Calculated properties

hydrogen-terminated silicon (110) with one Si-H bond per top-layer atom, etch step (*Si)(*SiH)2SiH + NH3(g) → (*Si)(*SiH)SiH(NH2) + *SiH2 (NH3 breaking the Si-Si chain bond), 1.25 nm² surface cell
functional: rev-vdW-DF2//r2SCAN+rVV10
remark: r2SCAN+rVV10 missed its lab check on barriers
activation barrier (from the adsorbed state): 1.76 eV
transition-state energy (relative to the separated reactants): 1.60 eV
reverse barrier: 0.97 eV
overall barrier (largest rise from any state to a later one): 1.76 eV

methylated amorphous SiO2 (a model of SiOCH), with 2.8 Si-CH3 and 1.4 OH per nm², reaction O-H* + Ge2H6 → O-GeH3* + GeH4, 1.45 nm² cell
functional: HSE06-D3(BJ)//r2SCAN+rVV10
remark: r2SCAN+rVV10 missed its lab check on barriers; one patch of a glass that a learned potential made; the slab may have a lower form
activation barrier (from the adsorbed state): 2.20 eV
transition-state energy (relative to the separated reactants): 1.60 eV

2×1 reconstruction of the Si0.5Ge0.5 (100) surface terminated with one hydrogen per dimerized atom, reaction Ru(tmm)(CO)3 → Ru(tmm)(CO)2* + CO (Ru(tmm)(CO)3 = tricarbonyl(trimethylenemethane)ruthenium), 1.22 nm² supercell
functional: r2SCAN+rVV10
remark: this method missed its lab check on barriers; one random arrangement of the alloy
activation barrier (from the adsorbed state): 1.72 eV
transition-state energy (relative to the separated reactants): 1.29 eV

β-Si3N4(0001) with 6.0 NH2 and 6.0 NH per nm², reaction N-H* + Si2Cl6 → N-Si(SiCl3)Cl2* + HCl (first ligand exchange; SiCl3 = trichlorosilyl), 1.50 nm² cell
functional: HSE06-D3(BJ)//r2SCAN+rVV10
remark: r2SCAN+rVV10 missed its lab check on barriers
activation barrier (from the adsorbed state): 0.71 eV
transition-state energy (relative to the separated reactants): -0.33 eV